Computed values

1. Ta9Sn2Pb (space group C2/m), -3.6% biaxial strain in the (100) plane, other dimensions held: HSE03+SOC average DOS within approximately ±0.4 eV of the Fermi level 0.592 states/eV per atom, strain energy per atom 72.77 meV/atom, mean in-plane stress (negative in compression) -18.93 GPa